DFT results

Y₂Pt₂In₃ intermetallic (C2/m), (110) surface, 11.9 Å film | DFT-PBEsol | surface energy 1.33 J/m²
Ag₄Al intermetallic (I4/m), (110) surface, 13.5 Å film | EAM (force field) | surface energy 1.13 J/m²
Heusler ScCu2Ga (Fm-3m), (110) surface, 4.3 Å film | DFT-PBEsol | surface energy 1.49 J/m²
CoPdNi intermetallic (C2/m), (100) surface, 15.9 Å film | DFT-r2SCAN | surface energy 1.91 J/m²
Ag2Zn8Ga (C2/m), (001) surface, 6.3 Å film | HISS (remark: doubtful: it includes the strain energy of another functional's geometry) | surface energy 0.98 J/m²
Ta₂Co₃Au₂ intermetallic (R-3m), (0001) surface, 19.9 Å film | DFT-HSE06 (remark: doubtful: it includes the strain energy of another functional's geometry) | surface energy 1.27 J/m²
gadolinium platinum silicide GdPtSi (I4₁md), (100) surface, 8.2 Å film | DFT-PBEsol | surface energy 1.56 J/m²
Y2ScN3 (P-3m1), (11-20) surface, 6.7 Å film | SOGGA (remark: doubtful: it includes the strain energy of another functional's geometry) | surface energy 2.22 J/m²
Lu₂Cu₂In intermetallic (P4/mbm), (100) surface, 10.9 Å film | DFT-r2SCAN | surface energy 1.50 J/m²
InAl3Sb4 (R3m), (11-20) surface, 4.4 Å film | PET-OMAD-S+D3(BJ) (machine-learned potential) | surface energy 0.71 J/m²
barium gallium aluminum telluride BaGaAlTe₄ (P4/nbm), (100) surface, 16.8 Å film | DFT-r2SCAN | surface energy 0.22 J/m²
silver tin antimonide Ag₄SnSb (P4/mmm), (110) surface, 7.8 Å film | DFT-HSE06 (remark: doubtful: it includes the strain energy of another functional's geometry) | surface energy 0.37 J/m²